crystal  system  theory  remark  calculated mean energy of the majority-spin Re d level in the gap (above the valence band edge) [eV]  calculated bottom of the majority-spin Re d level in the gap (above the valence band edge) [eV]  calculated top of the majority-spin Re d level in the gap (above the valence band edge) [eV]  filling of the majority-spin Re d level in the gap [%]  share on Re of the majority-spin Re d level in the gap [%]
Re-doped β-Ga2O3 (C2/m, 8.33% of Ga sites substituted, 3.2×10²¹ cm⁻³)  periodically repeated neutral dopants, site with 6 O neighbors, r2SCAN lattice constants of the pristine host, no SOC  r2SCAN meta-GGA  not checked against measurements; dopant states pin the Fermi level, so the carrier count is an estimate  2.68  2.41  3.00  100  78